First-principles data

When the band of the antisymmetric Si-O stretch of O bonded to two Si (one mode per cell) at the reacting site after the step O-H* + SiMe3(OEt) → O-SiMe2(OEt)* + CH4 on amorphous SiO2 with 4.1 OH per nm² (1.5 nm² cell) is calculated with rev-vdW-DF2 (remark: not checked against measurements; one small patch, and a learned potential made the glass; the product may have lower forms), the IIR per cell (E ⊥ surface) is 75 km/mol.

We ran harmonic transition-state theory on optB88-vdW//rev-vdW-DF2 on the reaction (CH3)3CNH2* → CH3C(CH2)(CH3)NH2* + H* on Mo(110) precovered with 2.3 (Cp) per nm² (1.75 nm² cell) (remark: the same calculation in rev-vdW-DF2 missed its lab check on clean surfaces' barriers; any barrier to entering the layer is left out; may be too fast, as any rise to the separated fragments isn't counted) and found that its log10 γ (reaction probability per gas-phase collision with the surface, no blocking by the layer, 300 °C) is -1.5.

When Mg on Ga's site in luzonite Ga3AlAs4 (P-43m) (an ordered alloy, with the pure elements as reservoirs) is calculated with rev-vdW-DF2 with HSE06 band edges (remark: not checked against measurements), the formation energy (EF = Eg/2) is -0.05 eV and the most stable charge state with the Fermi level at midgap is -1 e.

We ran r2SCAN with half a core hole on an O atom (neighbours Zn at 2.01 Å (which has 4 O), Zn at 2.05 Å (4 O), Zn at 2.06 Å (4 O), In at 2.18 Å (5 O)) in non-crystalline In-Zn oxide of metal composition In:Zn = 1:3 (melt-quench model no. 5, without defects, 1 eV smearing, energy calibration from the experimental ZnO peak position) (remark: not checked against measurements; a learned potential made the glass) and found that its O K-edge absorption cross section at the 1st of 3 peaks is 1.29 Mb, its X-ray absorption cross-section σ at the 2nd of 3 O K-edge peaks is 0.76 Mb and its O K-edge XAS peak height (absolute cross section, 3rd of 3 peaks) is 0.54 Mb.

We ran ωB97M-V/SMD//B3LYP-D4 on the aqueous cleavage of the In-Sb bond of In(OH)2(H2O)-SbH2 (a cluster model of InSb) by acid hydrolysis with H3O⁺ (3 further explicit waters, etchant at 1 mol/L, hydrolysis) (remark: this method missed its lab check; includes the metal's uptake of water; the metal may hold too few waters) and found that its Gibbs free energy of the reactant complex relative to the separated reactants at 25 °C is -43.3 kJ mol⁻¹, its ΔG(intermediate) vs. separated reactants (bond intact, no new ligand on the metal except H2O, 25 °C) is 29.9 kJ mol⁻¹, its ΔG_TS2 relative to the free reactants (In-Sb breaking, T = 25 °C) is 40.9 kJ mol⁻¹ and its relative Gibbs energy of the post-reaction complex (25 °C, separated reactants as zero) is 15.7 kJ mol⁻¹.

We ran r2SCAN+rVV10 on the reaction O-H* + Y(MeCp)3 → O-Y(MeCp)2* + MeCpH (first ligand exchange) on hydroxylated α-Al2O3(0001), with 15.3 bridging OH per nm² (1.37 nm² cell) and found that its vacuum-aligned highest occupied eigenvalue of the initial slab is -5.57 eV, its vacuum-aligned lowest empty level of the slab before the surface reaction is -0.60 eV, its change in outward dipole moment per cell from the initial surface to the transition state is -0.22 e Å and its Hirshfeld charge at the TS geometry of the H atom taking part in the reaction is 0.06 e.

We ran ωB97X-D3(BJ) on the TS of the ligand exchange Sn(CH3)4(g) + Si2H6(g) → SnH(CH3)3(g) + CH3SiH2SiH3(g) (singlet pathway) and found that its d(Sn–C) of the breaking bond is 2.40 Å, its MBO(Sn–C) for the breaking bond is 0.45, its d(Si–H) of the breaking bond is 1.62 Å, its MBO(Si–H) for the breaking bond is 0.55, its d(Sn–H) of the forming bond is 2.09 Å and its Sn–H Mayer bond order (forming bond) is 0.28.

When RP-structured Ba4Ti3O10 ((001)-oriented film under -2% biaxial strain, space group Fmm2 (No. 42)) is calculated with PBEsol (remark: not checked against measurements), the strain energy relative to the unstrained cell is 123.6 meV per formula unit and the average biaxial stress (+ tensile, − compressive) is -4.8 GPa.